crystal, space group, theory, result
LaMnSi2, #63, r2SCAN, quadrupole coupling size (Mn) 8.43 MHz; highest NQR line (Mn) 2.52 MHz
VNi2B4, #71, r2SCAN, quadrupole coupling size (Ni) 14.4 MHz; highest NQR line (Ni) 7.70 MHz
CoInTiSe3, #11, r2SCAN, quadrupole coupling size (In) 115 MHz; highest NQR line (In) 18.1 MHz; field gradient Vzz (Ti) -1.91 ×10²¹ V/m²; field gradient's asymmetry (Ti) 0.08; quadrupole coupling size (Ti) 11.4 MHz; highest NQR line (Ti) 2.44 MHz
Ca2Pd4CuAs3, P-4m2, r2SCAN, quadrupole coupling size (Cu) 11.7 MHz; highest NQR line (Cu) 5.87 MHz
C18H30Ni2O24Zn, #5, r2SCAN+U+rVV10, quadrupole coupling size (Ni) 8.51 MHz; highest NQR line (Ni) 4.38 MHz
La2Cu3InAl4, #115, r2SCAN, quadrupole coupling size (In) 185 MHz; highest NQR line (In) 30.8 MHz
MgRhCuGa, #47, r2SCAN, quadrupole coupling size (Ga) 29.8 MHz; highest NQR line (Ga) 14.9 MHz
SmEuCuS3, #62, r2SCAN, quadrupole coupling size (Cu) 5.24 MHz; highest NQR line (Cu) 2.62 MHz
K2BaPu2O7, #139, r2SCAN+U, quadrupole coupling size (Ba) 8.30 MHz; highest NQR line (Ba) 4.16 MHz
C16H10F4I2N6O2, #2, r2SCAN+rVV10, quadrupole coupling size (I) 2144 MHz; highest NQR line (I) 642 MHz
AgSnAsTe3, P21/m, r2SCAN+rVV10, quadrupole coupling size (As) 26.9 MHz; highest NQR line (As) 14.3 MHz
Ba3BiRuIrO9, #9, r2SCAN, quadrupole coupling size (Ru) 19.6 MHz; highest NQR line (Ru) 5.37 MHz
Sr2Ir4AlSi3, #115, r2SCAN, quadrupole coupling size (Al) 1.86 MHz; highest NQR line (Al) 0.558 MHz
TiPt6Zn, #123, r2SCAN, quadrupole coupling size (Zn) 2.76 MHz; highest NQR line (Zn) 0.827 MHz
Cs2PdHg2H4, #139, r2SCAN, quadrupole coupling size (H) 0.066 MHz; highest NQR line (H) 0.050 MHz
Na2CoGeO4, #7, r2SCAN+U, quadrupole coupling size (Ge) 3.35 MHz; highest NQR line (Ge) 0.551 MHz
Sc2Rh4GaSn, #166, r2SCAN, quadrupole coupling size (Ga) 4.83 MHz; highest NQR line (Ga) 2.42 MHz; field gradient Vzz (Sn) 1.18 ×10²¹ V/m²; field gradient's asymmetry (Sn) 0.00
Sc2TiNi2, #127, r2SCAN, quadrupole coupling size (Ti) 19.1 MHz; highest NQR line (Ti) 4.10 MHz; field gradient Vzz (Ni) 6.54 ×10²¹ V/m²; field gradient's asymmetry (Ni) 0.42; quadrupole coupling size (Ni) 25.6 MHz; highest NQR line (Ni) 13.2 MHz
NaLiTl2Cl8, #82, r2SCAN+rVV10, quadrupole coupling size (Li) 0.074 MHz; highest NQR line (Li) 0.037 MHz
KBeP, C2/m, r2SCAN, quadrupole coupling size (Be) 1.15 MHz; highest NQR line (Be) 0.582 MHz; field gradient Vzz (P) 2.34 ×10²¹ V/m²; field gradient's asymmetry (P) 0.11
Cs4VTe4, P42/nmc, r2SCAN+rVV10, quadrupole coupling size (V) 6.97 MHz; highest NQR line (V) 1.49 MHz; field gradient Vzz (Te) 9.73 ×10²¹ V/m²; field gradient's asymmetry (Te) 0.61
Mg3AgAl3Ge2, P-62m, r2SCAN, quadrupole coupling size (Al) 2.23 MHz; highest NQR line (Al) 0.607 MHz; field gradient Vzz (Ge) -2.50 ×10²¹ V/m²; field gradient's asymmetry (Ge) 0.00; quadrupole coupling size (Ge) 11.9 MHz; highest NQR line (Ge) 1.98 MHz
C10H11BrN3O3Re, #2, r2SCAN+rVV10, quadrupole coupling size (Br) 200 MHz; highest NQR line (Br) 101 MHz
MgZn2Al, #63, r2SCAN, quadrupole coupling size (Zn) 9.38 MHz; highest NQR line (Zn) 2.81 MHz; field gradient Vzz (Al) 0.74 ×10²¹ V/m²; field gradient's asymmetry (Al) 0.67; quadrupole coupling size (Al) 2.62 MHz; highest NQR line (Al) 0.732 MHz
SrCrO(AsO4), #15, r2SCAN+U, quadrupole coupling size (Cr) 56.6 MHz; highest NQR line (Cr) 28.4 MHz; field gradient Vzz (As) 1.56 ×10²¹ V/m²; field gradient's asymmetry (As) 0.46; quadrupole coupling size (As) 11.7 MHz; highest NQR line (As) 6.06 MHz
Ru2NbAl, P4/mmm, r2SCAN, quadrupole coupling size (Nb) 7.10 MHz; highest NQR line (Nb) 1.18 MHz; field gradient Vzz (Al) 0.99 ×10²¹ V/m²; field gradient's asymmetry (Al) 0.00; quadrupole coupling size (Al) 3.51 MHz; highest NQR line (Al) 1.05 MHz
Ba6Bi4O, #128, r2SCAN+rVV10, quadrupole coupling size (O) 2.78 MHz; highest NQR line (O) 0.833 MHz
BaSrLuBiO6, #7, r2SCAN, quadrupole coupling size (Sr) 29.3 MHz; highest NQR line (Sr) 4.86 MHz; field gradient Vzz (Lu) 2.11 ×10²¹ V/m²; field gradient's asymmetry (Lu) 0.37; quadrupole coupling size (Lu) 178 MHz; highest NQR line (Lu) 37.6 MHz
Ca3Bi2Sb, P63/mcm, r2SCAN+rVV10, quadrupole coupling size (Bi) 952 MHz; highest NQR line (Bi) 159 MHz; field gradient Vzz (Sb) 49.1 ×10²¹ V/m²; field gradient's asymmetry (Sb) 0.00; quadrupole coupling size (Sb) 645 MHz; highest NQR line (Sb) 193 MHz
TiPdPtCu, #119, r2SCAN, quadrupole coupling size (Pd) 70.4 MHz; highest NQR line (Pd) 21.1 MHz; field gradient Vzz (Cu) -3.61 ×10²¹ V/m²; field gradient's asymmetry (Cu) 0.00; quadrupole coupling size (Cu) 19.2 MHz; highest NQR line (Cu) 9.60 MHz
Ba2Ag2TeSF2, #99, r2SCAN, quadrupole coupling size (S) 0.389 MHz; highest NQR line (S) 0.195 MHz; field gradient Vzz (F) -0.37 ×10²¹ V/m²; field gradient's asymmetry (F) 0.28
Ti4PdBi2, #140, r2SCAN, quadrupole coupling size (Pd) 20.9 MHz; highest NQR line (Pd) 6.10 MHz; field gradient Vzz (Bi) -15.0 ×10²¹ V/m²; field gradient's asymmetry (Bi) 0.46; quadrupole coupling size (Bi) 153 MHz; highest NQR line (Bi) 25.1 MHz